Calculations on a surface Si atom (bonded to 3 Si, and to Al of the adsorbate; 0.4 Å below the adsorbate-free surface's top heavy atom) beside intact adsorbed AlCl3 on clean Si(100)-p(2×2) surface with asymmetric dimers (0.85 nm⁻² coverage) with PBEsol ΔSCF on r²SCAN+rVV10 geometries (remark: its lab check passed, but had no case like this) yield an E_B(Si 2p3/2) (adsorbate-free surface E_vac = 0, calibrated to one experimental line) of 104.26 eV and a Si 2p3/2 CLS relative to the substrate component of -0.08 eV. With HSE06 ΔSCF on r²SCAN+rVV10 geometries, we obtain for a surface Si atom (bonded to 5 O; 2.0 Å below the adsorbate-free surface's top heavy atom) beside reacted SiPh(OMe)3 (split into C8H11O2Si (on O) and CH3O (on Si)) on dehydrated amorphous SiO2 with strained, exposed Si sites and 1.4 free OH/nm² (0.69 nm⁻² coverage) (remark: its lab check passed, but had no case like this; one small patch, and a learned potential made the glass; the surface is metastable, as it has a lower form; other products may be lower) an E_B(Si 2p3/2) (adsorbate-free surface E_vac = 0, calibrated to one experimental line) of 109.65 eV and a Si 2p3/2 CLS relative to the substrate component of 0.80 eV.